DFT results

InP, Rh atom occupying an In lattice site (RhIn), defect charge of +2
functional: r2SCAN
Bader charge of P (mean over 4 atoms 2.3 Å from the defect's centre): -0.52 e
Bader charge of In (mean over 11 atoms 4.1 Å from the defect's centre): 0.81 e